Calculations on a vacancy–H defect pair (V_Ga–H_i) in zinc-blende gallium arsenide (space group F-43m, No. 216) (charge -2, atom: As with 3 Ga at 2.41 to 2.42 Å, 2.2 Å from the defect) with DFT (r2SCAN) yield a net Bader charge on As in the ground state of -0.55 e and an As Bader charge variation ΔQ with respect to the perfect lattice of 0.12 e.
With DFT (r2SCAN), we obtain for Sb replacing Ga in CuAu-type In0.5Ga0.5As (In and Ga in alternate (001) planes (the real alloy is mostly random), charge +2, atom: As with 1 Ga at 2.53 Å, 1 Sb at 2.63 Å and 2 In at 2.67 Å, 2.6 Å from the defect) a net Bader charge on As in the ground state of -0.57 e and an As Bader charge variation ΔQ with respect to the perfect lattice of 0.12 e.